[r2SCAN-D4//ωB97X-D3(BJ)] gaseous AlH2(SH), name: dihydrido(sulfanyl)aluminium (remark: not checked against measurements): vertical ionization potential = 10.20 eV, adiabatic ionisation energy = 9.62 eV, electron affinity (adiabatic) = 0.60 eV, negative-ion vertical detachment energy = 1.38 eV
[PBE0-D3(BJ)//ωB97X-D3(BJ)] gaseous RuI2(CO), name: carbonyldiiodoruthenium (remark: not checked against measurements): vertical ionization potential = 8.51 eV, electron affinity (adiabatic) = 3.16 eV